First-principles data

bare GaN(10-10) surface, surface Ga atom (bonded to 3 N, and to Cl of the adsorbate; level with the adsorbate-free surface's top heavy atom; one of 2 alike) beside intact adsorbed TiCl4, coverage 1.01 per nm² by r2SCAN+rVV10 (remark: partly dissociated, with a bond stretched by over 18%) → smallest bond length d(Ga–N) 1.84 Å, maximum Ga–N bond length 1.95 Å, Ga–Cl(ads) bond length 2.38 Å